Simulation summary

| compound | symmetry | system | theory | electronic DOS in a window of about ±0.4 eV centered on the Fermi energy [states/eV per atom] |
|---|---|---|---|---|
| Co₆Mo₇ | #166 | +4.5% uniaxial strain along [1-100] | r2SCAN+SOC | 0.987 |